Calculated properties

r2SCAN+rVV10 predicts that a free-standing (111) film of 5 cation layers cut from monoclinic (P21/c) ZrO2 (with 3 H2O taken up on each face per 49 Å² cell) (remark: not checked against measurements) has a mean bond length of OH bound to 2 cations (at the surface) of 2.15 Å, a mean Bader charge of OH bound to 2 cations (at the surface) of -0.69 e, a mean bond length of H2O bound to 1 cation (at the surface) of 2.35 Å and a mean Bader charge of H2O bound to 1 cation (at the surface) of 0.01 e.